Compound	Symmetry	Case	Method	Remark	Result
wurtzite BeO	P6₃mc	vacancy–hydrogen defect pair (V_O–Hᵢ), charge +1, C3v symmetry, local vibrational mode: the highest of 2, 2-fold degenerate	HSE06 at r2SCAN's lattice	the H fills the vacancy; may lie within the host's longitudinal optical band	harmonic wavenumber 1142 cm-1
α-quartz SiO₂(10-10) with 7.6 vicinal SiOH/nm²	-	band of the O-H stretch of OH bonded to Si (one mode per cell) at the reacting site after the step O-H* + HfCl4 → O-HfCl3* + HCl, cell covering 1.3 square nanometres	GGA-PBEsol	such values missed their lab check in r2SCAN+rVV10; the product may have lower forms	harmonic wavenumber 3695 cm-1
zinc blende InP	-	beryllium–phosphorus defect pair (Be_In–P_In), charge +1, Cs symmetry, local vibrational mode: the 4th highest of 14 found about its light atoms	r²SCAN	further local modes may be missing; the cell may be too small	harmonic wavenumber 380 cm-1
hydroxylated monoclinic HfO2(-111), with 2.3 terminal OH and 2.3 bridging OH per nm²	-	band of the O-H stretch of hydrogen-bonded OH bonded to two Hf (the higher in wavenumber of 2 such; one mode per cell) at the reacting site after the step O-H* + O-Hf(OH)3* → (O)2Hf(OH)2* + H2O (earlier: HfCl4 binds at O-H and loses Cl as HCl, then H2O replaces the grafted group's Cl with OH, releasing HCl (three times)), 1.3 nm² cell	r2SCAN+rVV10	such values missed their lab check in r2SCAN+rVV10; the product may have lower forms	harmonic wavenumber 3647 cm-1; harmonic wavenumber with D in place of H 2655 cm-1
H/Si(100)-(2×1) at 1 ML coverage (one H on each dimerized Si)	-	band of the scissor of CH2 bonded to two C (one mode per cell) at the reacting site after the step Si-H* + Ru(EtCp)(dmpd) → Si-Ru(EtCp)* + Hdmpd (dmpd = 2,4-dimethylpentadienyl), cell covering 1.2 square nanometres	GGA-PBEsol	the product may have lower forms	harmonic wavenumber 1390 cm-1
4H-SiC	P6₃mc	nitrogen–phosphorus defect pair (N_C–P_Si), 4H polytype, charge 0, Cs symmetry, local vibrational mode: the 3rd highest of 3, mostly of atoms other than the defect's P and N, in a phonon gap	r²SCAN	its lab check passed, but had no case like this	harmonic wavenumber 678 cm-1
hydroxylated bixbyite In2O3(111), with 3.4 bridging OH per nm²	-	band of the antisymmetric Hf-Cl stretch of Cl bonded to Hf (mixed with the antisymmetric In-O stretch of OH bonded to three In; the lower in wavenumber of 2 such; one mode per cell) at the reacting site after the step O-H* + HfCl4 → O-HfCl3* + HCl, 1.8 nm² cell	r2SCAN+rVV10	such values missed their lab check in r2SCAN+rVV10; the product may have lower forms; less sure, as it couples to atoms that were held	harmonic wavenumber 301 cm-1; harmonic wavenumber with D in place of H 298 cm-1
hexagonal La2O3	P-3m1	Si on La's site next to Y on La's site, charge +1, C1 but nearly Cs symmetry, local vibrational mode: the 2nd highest of 4	HSE06 at r2SCAN's lattice	its lab check passed, but had no case like this	harmonic wavenumber 851 cm-1
cubic GaAs	-	arsenic–beryllium defect pair (As_Ga–Be_Ga), charge +1, Cs symmetry, local vibrational mode: the 2nd highest of 3	RPBE at r2SCAN's lattice	-	harmonic wavenumber (64-site cell, one k-point) 512 cm-1
clean Ru(0001) surface	-	band of the antisymmetric deformation of CH3 bonded to C (the lower in wavenumber of 2 such; one mode per cell) at the reacting site after the step AlMe2(OiPr) → AlMe(OiPr)* + Me*, cell covering 1.0 square nanometres	rev-vdW-DF2	such values missed their lab check in r2SCAN+rVV10; the product may have lower forms	harmonic wavenumber 1380 cm-1
Ge(100)-p(2×2) (clean, buckled dimers)	-	band of the antisymmetric N-C stretch of CH3 bonded to N (mixed with the rock of CH3 bonded to N; the higher in wavenumber of 2 such; 4 modes per cell) at the reacting site after the step Hf(NMe2)4 → Hf(NMe2)3* + NMe2*, cell covering 1.3 square nanometres	rev-vdW-DF2	the product may have lower forms	harmonic wavenumber (intensity-weighted mean) 1145 cm-1
hydroxylated alpha-Al₂O₃ (0001) carrying 15.3 × 10¹⁴ bridging OH/cm²	-	band of the bend of OH bonded to three Al (the lower in wavenumber of 2 such; one mode per cell) at the reacting site after the step O-SiMe3* + AlMe3 → O-AlMe2* + SiMe4 (earlier: SiMe3(NMe2) binds at O-H and loses NMe2 as HNMe2), cell covering 1.4 square nanometres	r2SCAN+rVV10	such values missed their lab check in r2SCAN+rVV10; the product may have lower forms; less sure, as it couples to atoms that were held	harmonic wavenumber 822 cm-1
alpha-GaN	-	silicon–vacancy defect pair (Si_Ga–V_Ga), charge -2, C1 symmetry, local vibrational mode: the 2nd highest of 6 found about its light atoms, mostly of atoms other than the defect's Si	RPBE at r2SCAN's lattice	the defect has a further local mode, which wasn't calculated; may lie within the host's longitudinal optical band	harmonic wavenumber 754 cm-1
hydroxylated anatase TiO2(001), with 4.7 terminal OH per nm²	-	band of the torsion of OH bonded to Ti (mixed with the bend of OH bonded to Ti; the higher in wavenumber of 2 such; one mode per cell), 1.3 nm² cell	GGA-PBEsol	such values missed their lab check in r2SCAN+rVV10; the real surface's full reconstruction is left out	harmonic wavenumber 1110 cm-1
(0001) surface of β-Si₃N₄ bearing 6.0 NH₂ and 6.0 NH per square nanometer	-	band of the symmetric Si-O stretch of O bonded to C and Si (mixed with the motion of the slab's own bonds; the lower in wavenumber of 2 such; one mode per cell) at the reacting site after the step N-H* + Si(nPr)(OMe)3 → N-Si(nPr)(OMe)2* + MeOH, cell covering 1.5 square nanometres	rev-vdW-DF2	such values missed their lab check in r2SCAN+rVV10; the product may have lower forms; less sure, as it couples to atoms that were held	harmonic wavenumber 642 cm-1
wurtzite AlN	P63mc	B on Al's site next to Li on Al's site, charge -1, C1 symmetry, local vibrational mode: the only one found about its light atoms, mostly of atoms other than the defect's B and Li, in a phonon gap	r²SCAN	its lab check passed, but had no case like this; further local modes may be missing	harmonic wavenumber 599 cm-1
CuAu-I ordered InGaAs₂	-	beryllium–hydrogen defect pair (Be_Ga–Hᵢ), In and Ga in alternate (001) planes (the real alloy is mostly random), charge 0, Cs symmetry, local vibrational mode: the 6th highest of 6	r²SCAN	the cell may be too small; may lie within the host's longitudinal optical band	harmonic wavenumber 279 cm-1
hydroxylated monoclinic ZrO2(-111), with 4.5 bridging OH per nm²	-	band of the O-H stretch of hydrogen-bonded OH bonded to two Zr (one mode per cell) at the reacting site after the step O-H* + HfCl4 → O-HfCl3* + HCl, 1.3 nm² cell	rev-vdW-DF2	such values missed their lab check in r2SCAN+rVV10; the product may have lower forms	harmonic wavenumber 3525 cm-1
amorphous InGaZnO₄ slab bearing 6.9 OH per square nanometer of surface	-	band of the rock of CH3 bonded to Sn (the lower in wavenumber of 2 such; 2 modes per cell) at the reacting site after the step O-SnMe3* + H2O → O-SnMe2(OH)* + CH4 (earlier: SnMe4 binds at O-H and loses Me as CH4), cell covering 1.2 square nanometres	GGA-PBEsol	such values missed their lab check in r2SCAN+rVV10; one small patch, and a learned potential made the glass; another conformer than in r2SCAN+rVV10; the product may have lower forms	harmonic wavenumber (intensity-weighted mean) 721 cm-1
HfZrO₄	Pc	scandium–silicon defect pair (Sc_Hf–Si_Hf), polar orthorhombic phase, Hf and Zr in alternate (001) planes, charge -1, C1 symmetry, local vibrational mode: the 2nd highest of 3, mainly a stretch of O-Si	PBEsol at r2SCAN's lattice	its lab check passed, but had no case like this; the structure may be metastable in r2SCAN	harmonic wavenumber 816 cm-1
cubic Y₂O₃	-	zirconium–oxygen defect pair (Zr_Y–Oᵢ), charge -1, C1 symmetry, local vibrational mode: the 2nd highest of 3	PBEsol at r2SCAN's lattice	its lab check passed, but had no case like this; may lie within the host's longitudinal optical band	harmonic wavenumber 611 cm-1
bare Rh(111)	-	gain peak (mostly the antisymmetric deformation of CH3 bonded to N) in the infrared difference spectrum (after less before, reacting groups only, field normal to the surface, 20 cm-1 line width) of the step SiMe3(NMe2) → SiMe3* + NMe2*, 1.0 nm² cell	r2SCAN+rVV10	such values missed their lab check in r2SCAN+rVV10; the product may have lower forms	harmonic wavenumber 1473 cm-1
cubic Sc2O3	Ia-3	vacancy of O next to interstitial H, charge +1, C1 symmetry, local vibrational mode: the 3rd highest of 3	PBEsol at r2SCAN's lattice	the H fills the vacancy	harmonic wavenumber 850 cm-1
clean Mo(110) surface	-	band of the antisymmetric Mo-C stretch of C bonded to Co, three Mo and O (mixed with the Co-C stretch of C bonded to Co, three Mo and O; the lower in wavenumber of 2 such; one mode per cell) at the reacting site after the step CoCp(CO)2 → Co(C5H5)(CO)* + CO*, cell covering 1.1 square nanometres	rev-vdW-DF2	such values missed their lab check in r2SCAN+rVV10; the product may have lower forms	harmonic wavenumber 300 cm-1
zinc blende GaP	-	silicon–zinc defect pair (Si_Ga–Zn_Ga), charge 0, Cs symmetry, local vibrational mode: the 2nd highest of 3	HSE06 at r2SCAN's lattice	-	harmonic wavenumber (64-site cell, one k-point) 463 cm-1
rhombohedral LaAlO3	R-3c	N on O's site next to a vacancy of Al, charge +2, C1 symmetry, local vibrational mode: the 2nd highest of 3 found about its light atoms, an asymmetric O-N-O stretch	r²SCAN	its lab check passed, but had no case like this	harmonic wavenumber 1197 cm-1; harmonic wavenumber (¹⁵N in place of ¹⁴N at the defect's N) 1172 cm-1; harmonic wavenumber (¹⁸O in place of ¹⁶O at an O 1.27 Å from the defect's N) 1178 cm-1
B4 ZnO	-	aluminum–magnesium defect pair (Al_Zn–Mg_Zn), charge +1, Cs symmetry, local vibrational mode: the 9th highest of 9, in a phonon gap	r²SCAN	its lab check passed, but had no case like this	harmonic wavenumber 301 cm-1; harmonic wavenumber (²⁶Mg in place of ²⁴Mg at the defect's Mg) 300 cm-1; harmonic wavenumber (¹⁸O in place of ¹⁶O at an O 1.79 Å from the defect's Al) 299 cm-1
zinc blende SiGe	-	oxygen–oxygen defect pair (Oᵢ–Oᵢ), an ordered alloy, charge 0, Cs symmetry, local vibrational mode: the highest of 7, mainly a stretch of Si-O	r²SCAN	-	harmonic wavenumber 981 cm-1; harmonic wavenumber (64-site cell, one k-point) 975 cm-1; harmonic wavenumber (¹⁸O in place of ¹⁶O at both of the defect's O) 942 cm-1; harmonic wavenumber (³⁰Si in place of ²⁸Si at a Si 1.61 Å from the defect's O) 973 cm-1
zinc blende AlAs	F-43m	oxygen–vacancy defect pair (O_As–V_Al), charge 0, C3v symmetry, local vibrational mode: the highest of 5, 2-fold degenerate	HSE06 at r2SCAN's lattice	the ground state's spin is unsure	harmonic wavenumber (64-site cell, one k-point) 480 cm-1
clean Ir(111) surface	-	band of the antisymmetric C-H stretch of CH3 bonded to Si (6 modes per cell) at the reacting site after the step SiHMe3 → SiMe3* + H*, cell covering 1.0 square nanometres	GGA-PBEsol	such values missed their lab check in r2SCAN+rVV10; the product may have lower forms	harmonic wavenumber (intensity-weighted mean) 3001 cm-1
α-SnO	P4/nmm	fluorine–hydrogen defect pair (F_O–Hᵢ), charge 0, C2 but nearly C2v symmetry, local vibrational mode: the highest of 3	HSE06 at r2SCAN's lattice	-	harmonic wavenumber 1396 cm-1